Calculated properties

With HSE06+D3(BJ), we obtain for InSbSeTe2 in C2/m (remark: doubtful: the gap is so narrow that the bands may be crossed or inverted) a computed min. direct gap of 0.186 eV.
With GGA-PBEsol, we obtain for Cd1 Hg1 S2 in I-42d a bulk modulus B0 of 61 GPa.